Simulation summary

Within r2SCAN, the Ga$_2$AlNP$_2$ (100) surface (space group I$\bar{4}$m2) (5.5 Å film) is found to have an electron affinity of 4.64 eV.
Within HLE16, the GaAl$_2$P$_2$Sb (100) surface (space group I$\bar{4}$m2) (8.0 Å film) is found to have an electron affinity of 4.59 eV.
The (11-20) surface of CdHg2ZnS4 (space group P3m1) (6.1 Å film) was studied in HSE06, where its electron affinity equals 4.00 eV.
The (11-20) surface of Cd4SnS3Te2 (space group R3m) (8.3 Å film) was studied in HSE06 (remark: doubtful: this k-mesh is coarse for a metal), where its electron affinity equals 3.59 eV.
Within r2SCAN, the KInSbH (11$\bar{2}$0) surface (space group R3m) (11.3 Å film) is found to have an electron affinity of 2.55 eV.
the Zn$_2$NBr (100) surface (space group Pna2$_1$) (6.2 Å film) was studied in SOGGA, where its electron affinity equals 3.51 eV.
Within HSEsol, the NpCl$_3$ (0001) surface (space group P6$_3$/m) (6.3 Å film) is found to have an electron affinity of 2.69 eV.
Within r2SCAN, the baryte-type CsMnO$_4$ (001) surface (4.0 Å film) is found to have an electron affinity of 5.03 eV.
Within r2SCAN+rVV10, the MnPbTeO$_6$ (11$\bar{2}$0) surface (space group P312) (7.7 Å film) (remark: not the ground state) is found to have an electron affinity of 5.12 eV.
Within HISS, a slab model of the (100) surface of HgTlCl (about 9 Å thick (on the ordered crystal's own axes), with F for the outermost Cl) is found to have an electron affinity of 3.39 eV.
Within TASK, the (010) surface of Cs2Li3At5 (space group C2/m) (4.8 Å film) is found to have an electron affinity of 0.32 eV.
Within HSE06, the Rb$_2$K$_2$CdP$_2$ (11$\bar{2}$0) surface (space group R$\bar{3}$m) (8.7 Å film) is found to have an electron affinity of 2.21 eV.
the KTaO$_3$ (11$\bar{2}$0) surface (space group R$\bar{3}$) (10.9 Å film) was studied in r2SCAN, where its electron affinity equals 1.84 eV.
the MgCdTe$_2$ (110) surface (space group Pmc2$_1$) (15.8 Å film) was studied in TASK, where its electron affinity equals 2.78 eV.
Within PBEsol, the Rb$_3$TaSe$_2$Po$_2$ (110) surface (space group Fmm2) (8.5 Å film) is found to have an electron affinity of 3.10 eV.
the Pb$_4$Se$_3$Te (100) surface (space group Imm2) (15.5 Å film) was studied in PBEsol, where its electron affinity equals 4.07 eV.
Within PBEsol, the PbCuF$_4$ (100) surface (space group C2/m) (11.7 Å film) is found to have an electron affinity of 6.05 eV.
the NaSnF$_2$Br (001) surface (space group P2$_1$/m) (7.7 Å film) was studied in LDA, where its electron affinity equals 2.57 eV.
Within HSE12s, the Hg$_2$ZnTe$_3$ (11$\bar{2}$0) surface (space group P3m1) (6.7 Å film) is found to have an electron affinity of 3.78 eV.
The (11-20) surface of ZrGe2O6 (space group P-31m) (9.8 Å film) was studied in r2SCAN+rVV10, where its electron affinity equals 3.67 eV.
Within HSE06, a (100)-oriented CsRbSb2S4 surface (space group #5) (t_film = 15.8 Å) is found to have an electron affinity of 2.12 eV.
Within v2-sregTM, the BaPbCl$_4$ (101) surface (space group P4/mmm) (4.1 Å film) is found to have an electron affinity of 3.70 eV.
the Ba$_2$CdAsBi (100) surface (space group Cmc2$_1$) (9.4 Å film) was studied in PBEsol+D3(BJ), where its electron affinity equals 2.98 eV.
Within r2SCAN, the SrMg$_2$As$_2$ (10$\bar{1}$1) surface (space group P$\bar{3}$m1) (13.5 Å film) is found to have an electron affinity of 2.11 eV.
Within HSE06, the (100) surface of FrNa2P (space group Pmmn) (9.9 Å film) is found to have an electron affinity of 2.33 eV.
Within LDA, the corundum-type In$_2$S$_3$ (11$\bar{2}$0) surface (13.1 Å film) is found to have an electron affinity of 5.97 eV.
Within PBEsol, the SrTeF$_6$ (100) surface (space group C2/m) (8.9 Å film) is found to have an electron affinity of 2.61 eV.
A sheet of BiSbTe3 (space group R3m) (1 layer) was studied in r2SCAN+D3(BJ) (remark: doubtful), where its electron affinity equals 4.29 eV.
the Sc$_2$MoO$_6$ (001) surface (space group P4$_2$/mnm) (18.5 Å film) was studied in r2SCAN, where its electron affinity equals 2.54 eV.
the SrO$_3$ (100) surface (space group Aea2) (11.7 Å film) was studied in optB88-vdW, where its electron affinity equals 1.83 eV.
Within HSE12s, the NiAs-type MgTe (11$\bar{2}$0) surface (12.5 Å film) is found to have an electron affinity of 3.94 eV.
Within LDA, the CdHg$_2$Se$_2$Te (100) surface (space group Cmc2$_1$) (19.8 Å film) is found to have an electron affinity of 5.00 eV.